Task: estimate the r2SCAN+U result for B2 Cr1 O6 Pu1 (space group R-3, #148).
Answer: electron effective mass m* 15.00 m_0

Task: estimate the DFT (r2SCAN) result for Ac1 Ga1 O5 Zr1 (space group C2/c, #15).
Answer: electron effective mass m* 0.47 m_0

Task: estimate the r2SCAN+rVV10 result for β-triniobium octachloride (space group R-3m, #166).
Answer: electron effective mass m* 7.30 m_0

Q: What does r2SCAN+rVV10 give for C11H8BrNO3 (space group P-1, #2)?
A: The electron effective mass m* is 8.10 m_0.

Task: estimate the r2SCAN+U+rVV10 result for Ag1 Cl4 Mn1 (space group C2/c, #15).
Answer: electron effective mass m* 5.60 m_0

Q: What does r2SCAN+rVV10 give for C6H5K2NaO7 (dipotassium sodium citrate) (space group P-1, #2)?
A: The electron effective mass m* is 2.30 m_0.

Q: What does DFT (r2SCAN) give for RbK2AcF6 (space group C2/m)?
A: The electron effective mass m* is 0.59 m_0.

Q: What does r2SCAN+rVV10 give for Cs2 I6 Re1 (space group Fm-3m, #225)?
A: The electron effective mass m* is 1.30 m_0.

Q: What does r2SCAN+rVV10 give for Tl2HgSnBr4 (space group C2/m)?
A: The electron effective mass m* is 0.33 m_0.

Q: What does r2SCAN+rVV10 give for Sr3Ca3TiS8 (space group R-3m)?
A: The electron effective mass m* is 3.20 m_0.

Task: estimate the r2SCAN+rVV10 result for Np1 Rb1 S3 Zn1 (space group Cmcm, #63).
Answer: electron effective mass m* 0.89 m_0

Task: estimate the r2SCAN+rVV10 result for K2 Mg1 Te4 Th1 (space group P2/m, #10).
Answer: electron effective mass m* 0.76 m_0